Simulation summary

Task: estimate the r²SCAN result for the (211) facet of tetragonal Pd$_{4}$CaSi$_{2}$ (P4$_{2}$/mnm).
Answer: r2SCAN molecular adsorption energy of N$_{2}$ -0.27 eV

When Te2O5 (P21) is measured, the density is 5.69 g/cm³.
Task: estimate the r²SCAN result for monoclinic Te$_{2}$O$_{5}$ (ditellurium pentoxide) (P2$_{1}$).
Answer: density 5.58 g/cm³, energy relative to the most stable decomposition products -7 meV atom⁻¹ and cohesive energy 3.68 eV per atom

Task: estimate the HSE06, as a correction to r2SCAN result for the (110) facet of monoclinic In$_{2}$Cu$_{2}$TeS$_{3}$ (C2) (remark: from the mean of two faces 0.5 eV apart).
Answer: electron affinity χ calculated with HSE06 4.50 eV and HSE06 ionization potential of the most stable surface 5.66 eV

Task: estimate the r²SCAN result for tetragonal CoTi$_{2}$Zr (P4/mmm).
Answer: calculated E$_{gap}$ 0.00 eV

Task: estimate the HSE result for rhombohedral Ga$_{2}$HgTe$_{2}$ (R$\bar{3}$m).
Answer: calculated direct gap E$_{g}$^dir 1.10 eV and calculated band gap with SOC 0.57 eV

Q: What does HSE give for orthorhombic AlZnSbTe (Pmn2$_{1}$)?
A: The calculated E$_{gap}$ is 2.11 eV.

Q: What does a hydrogen-like model (on r2SCAN's band mass) give for an interstitial Na atom ($\mathrm{Na_{i}}$) in monoclinic Be$_{2}$Ge$_{2}$AsP$_{3}$ (C2) (remark: a hydrogen-like estimate)?
A: The E$_{C}$ − E$_{D}$ (DD-RSH-CAM) is 0.04 eV and the DD-RSH-CAM depth of the defect's deepest level from the nearer band edge is 0.04 eV.

When V2O3 (R-3c) is measured, the formation enthalpy is -1219 kJ/mol (298 K).
Task: estimate the r2SCAN+U+rVV10 result for V2O3 (C2/c).
Answer: formation energy -2.53 eV per atom

Task: estimate the r2SCAN+rVV10 result for hexagonal NaZnSb (sodium zinc antimonide) (P6$_{3}$/mmc).
Answer: density 4.62 g/cm³, energy relative to the most stable decomposition products 17 meV atom⁻¹ and cohesive energy 2.25 eV per atom

Task: estimate the r²SCAN result for the (010) surface of Tb2Ir2Hg (C2/c).
Answer: E$_{vac}$ − E$_{F}$ 3.61 eV

Q: What does r²SCAN give for the (100) facet of cubic Al$_{5}$Ni$_{3}$Hf$_{2}$ (Fm$\bar{3}$m) (spin-paired calculation)?
A: The E$_{vac}$ − E$_{F}$ is 3.68 eV.

Q: What does r²SCAN give for the (001) surface of La3PtGe3 (Imm2)?
A: The r2SCAN molecular adsorption energy of CH$_{4}$ is -0.14 eV.